Computed values

polar orthorhombic (Pca21) ZrO2 with Ce on 12.5% of the cation sites, (111) film at 0% biaxial strain, one quasi-random Zr28Ce4O64 cell, uniform polarization reversal through the tetragonal structure; PBEsol (remark: the same calculation in r2SCAN+rVV10 missed its lab check; real films switch at far lower fields); intrinsic coercive field from the maximum slope of the switching path, forward 6.6 MV/cm; intrinsic coercive field from the maximum slope of the switching path, backward 6.2 MV/cm
cation-codoped polar orthorhombic Hf<sub>0.5</sub>Zr<sub>0.5</sub>O<sub>2</sub> containing Ga (3.12% of cation sites) and P (3.12% of cation sites), σ = 0, Hf<sub>15</sub>Zr<sub>15</sub>GaPO<sub>64</sub> SQS (one configuration), homogeneous P reversal through Pbcm, O anions traversing the metal planes; r2SCAN (remark: the same calculation in r2SCAN+rVV10 missed its lab check; real films switch at far lower fields); intrinsic coercive field from the maximum slope of the switching path, forward 34.0 MV/cm; intrinsic coercive field from the maximum slope of the switching path, backward 34.0 MV/cm
wz-GaN:Sr,Zr with 25% Sr and 25% Zr as percentages of all cation sites, cell relaxed to zero stress, single Ga<sub>24</sub>Sr<sub>12</sub>Zr<sub>12</sub>N<sub>48</sub> SQS, all units switched together via the layered hexagonal phase; PBEsol (remark: the same calculation in r2SCAN+rVV10 missed its lab check; real films switch at far lower fields); intrinsic coercive field from the maximum slope of the switching path, forward 26.3 MV/cm; intrinsic coercive field from the maximum slope of the switching path, backward 19.7 MV/cm
polar Pca2₁ phase of HfO<sub>2</sub> with 3.12 cat.% Be and compensating vacancies on 1.56% of O sites, Hf<sub>31</sub>BeO<sub>63</sub> SQS (one configuration), (111) film strained biaxially by 0%, collective polarization reversal, anions crossing the cation planes, Pbcm-mediated; LDA (remark: the same calculation in r2SCAN+rVV10 missed its lab check; real films switch at far lower fields); intrinsic coercive field from the maximum slope of the switching path, forward 26.7 MV/cm; intrinsic coercive field from the maximum slope of the switching path, backward 18.8 MV/cm